{"compound": "α-phosphorus heptasulfide", "system": "scheme: MBD, parts: molecules", "method": "HSE06+TS (on r²SCAN+rVV10's structures)", "lattice energy in HSE06+TS [kJ/mol]": 116.0}